Compound, Method, Remark, Bond dissociation energy at 0 K [eV]
gas-phase dissociation Ir(C5Me5)(C2H4) → Ir(C2H4) + C5Me5, B2GP-PLYP-D3(BJ)//ωB97X-D3(BJ), not checked against measurements, 4.40